1. rhombohedral LaCrO₃, ε_[0001] = -0.75%, uniaxial: PBEsol net magnetic moment μ 0.0 μB per atom